With r²SCAN+U, we obtain for IrNiO$_4$ in Cmmm a density of 8.41 g/cm3 and an electronic density of states at the Fermi level N(E$_F$) of 0.25 per eV per atom.

With r²SCAN+rVV10, we obtain for Cu$_4$Y$_3$LuGe$_4$ in P6$_3$mc a density of 7.42 g/cm3, an E$_{compound}$ − E$_{competing}$ phases of 6 meV/atom, an energy of cohesion of 4.96 eV atom⁻¹ and an electronic density of states at the Fermi level N(E$_F$) of 0.15 per eV per atom.

Calculations on TiIr2O7 in P2/m with r²SCAN+rVV10 yield a density of 8.11 g/cm3, an E$_{compound}$ − E$_{competing}$ phases of 45 meV/atom, an energy of cohesion of 5.57 eV atom⁻¹ and an electronic density of states at the Fermi level N(E$_F$) of 0.27 per eV per atom.

Calculations on In2NbO5 in Cm with r2SCAN yield a density of 6.10 g/cm3, an E$_{compound}$ − E$_{competing}$ phases of 51 meV/atom and an energy of cohesion of 5.40 eV atom⁻¹.